First-principles data

* AlInN2 (P3m1), on the lattice of InGaN2: SevenNet-0 (machine-learned potential) (remark: without LO-TO splitting) highest Γ-point phonon frequency 632 cm⁻¹
* HfZrSi4 (F222): PET-OMat-S (machine-learned potential) (remark: without LO-TO splitting) highest Γ-point phonon frequency 353 cm⁻¹
* SnSi3O8 (Immm): r²SCAN+D3(BJ)-ATM (remark: without LO-TO splitting) highest Γ-point phonon frequency 951 cm⁻¹
* GaInY2O6 (R3): MACE-MPA-0+D3(BJ) (machine-learned potential) (remark: without LO-TO splitting) highest Γ-point phonon frequency 598 cm⁻¹
* GaInAsSb (Pmm2), -3% biaxial strain in the (001) plane: PET-MAD-S 1.6 (machine-learned potential) (remark: without LO-TO splitting) highest Γ-point phonon frequency 235 cm⁻¹
* B2 RuSi: DFT-LDA (remark: without LO-TO splitting) highest Γ-point phonon frequency 238 cm⁻¹
* Zn3MgS2Se2 (P3m1): MACE-MPA-0 (machine-learned potential) (remark: without LO-TO splitting) highest Γ-point phonon frequency 346 cm⁻¹
* Li2MnO2 (P-3m1), +1.5% uniaxial strain along [0001]: PBEsol+U (remark: without LO-TO splitting) highest Γ-point phonon frequency 574 cm⁻¹
* Ge2SSe3 (C2): SevenNet-0 (machine-learned potential) (remark: without LO-TO splitting) highest Γ-point phonon frequency 321 cm⁻¹
* SnRu2CaO6 (R32): MACE-MPA-0 (machine-learned potential) (remark: without LO-TO splitting) highest Γ-point phonon frequency 542 cm⁻¹
* Si2GeSn (P3m1), +2% biaxial strain in the (0001) plane: DFT (r2SCAN) (remark: without LO-TO splitting) highest Γ-point phonon frequency 378 cm⁻¹
* hcp Pd, +1% biaxial strain in the (10-10) plane: EAM (force field) (remark: without LO-TO splitting) highest Γ-point phonon frequency 196 cm⁻¹
* Al2AsSb (R3m), +2.4% shear strain between [0001] and [1-100]: DFT (PBEsol) (remark: without LO-TO splitting) highest Γ-point phonon frequency 355 cm⁻¹
* Ge5Si3 (P3m1), at 6 GPa: Tersoff (force field) (remark: without LO-TO splitting) highest Γ-point phonon frequency 544 cm⁻¹
* MoWS2Te2 (P-6m2): r²SCAN+rVV10 (remark: without LO-TO splitting) highest Γ-point phonon frequency 435 cm⁻¹
* cubic perovskite HfSrO3, at 2 GPa: DFT (PBE) (remark: without LO-TO splitting) highest Γ-point phonon frequency 583 cm⁻¹